Simulation summary

1. Rb2TiBr4I2 (C2/m, monoclinic): SCAN+rVV10 (remark: doubtful: it includes the strain energy of another functional's geometry) ΔH_f -1.7 eV/atom
2. Zr2FePd (P4/mmm, tetragonal): r2SCAN ΔH_f -0.4 eV/atom
3. In4PAs3 (Cm, monoclinic): r2SCAN ΔH_f -0.4 eV/atom
4. IrRhZnSn (F-43m): TM (remark: doubtful: it includes the strain energy of another functional's geometry) ΔH_f -0.4 eV/atom
5. HfZr5AlAs2 (Amm2, orthorhombic): LDA (remark: doubtful: it includes the strain energy of another functional's geometry) ΔH_f -0.7 eV/atom
6. Sc4CSe3 (Cmmm, orthorhombic): PET-MAD-S 1.6 (machine-learned potential) ΔH_f -1.6 eV/atom
7. TiW5PtAl (Pmm2): r2SCAN-L ΔH_f -0.1 eV/atom
8. Cs2K2HgSb2 (R-3m, rhombohedral): PBEsol ΔH_f -0.4 eV/atom
9. RbCdSbBr2Cl4 (C2, monoclinic): optPBE-vdW ΔH_f -1.4 eV/atom
10. CoTeO3 (Pnma): r2SCAN+rVV10 (remark: not the ground state) ΔH_f -1.1 eV/atom
11. KHfO3 (C2/c): LDA (remark: doubtful: it includes the strain energy of another functional's geometry) ΔH_f -2.9 eV/atom
12. Ti2FePt (P4/mmm, tetragonal): HSE06 (remark: doubtful: it includes the strain energy of another functional's geometry) ΔH_f -0.4 eV/atom
13. Sc2Hf3ZrAl6 (Imm2, orthorhombic): PET-OMAD-S (machine-learned potential) ΔH_f -0.4 eV/atom
14. Sn5PbSe8 (C2/m, monoclinic): r2SCAN+rVV10 ΔH_f -0.4 eV/atom
15. Tl2S2Te (Cmc21, orthorhombic): PBEsol ΔH_f -0.2 eV/atom
16. BaCaIrGa (R3m, rhombohedral): PET-OMat-S (machine-learned potential) ΔH_f -0.4 eV/atom